crystal & case & method & IP [eV] & measured \\
\hline
(110) B3 ZnO surface & t_film = 8.0 Å & r²SCAN & 6.07 & ZnO (P63mc): ionisation energy = 7.82 eV (photoemission threshold) \\